First-principles data

ordered Mg₃PSb₀.₅As₀.₅ in C2/m, No. 12 by PBE (remark: doubtful: the cell and its end members may not have kept one structure) => mixing energy relative to Mg₃PAs and Mg₃PSb in the Cmme structure 2.081 meV atom⁻¹